Simulation summary

[r²SCAN on r²SCAN+rVV10 geometries] unsupported ultrathin film of alpha-phase Ga2O3 (corundum, R-3c) consisting of 2 cation layers parallel to (11-20), indexed on a 5.0 × 5.0 × 13.4 Å cell, bare (remark: not checked against measurements): energy of the crystal that it was cut from relative to the bulk β (C2/m) phase = 28.6 meV per cation